DFT results

Q: What does PBE0 give for rutile magnesium fluoride?
A: The theoretical electronic band gap is 10.15 eV.
In experiments on it, the optical gap is 11.8 eV (single crystal).

Q: What does GFN1-xTB (tight binding) give for a neutral Ge-site vacancy (site 3 of 3) in SnSi3CGe3 in #160 (32 atoms/cell)?
A: The mean density of states in a window of roughly ±0.4 eV centred on E_F is 0.158 states/eV per atom.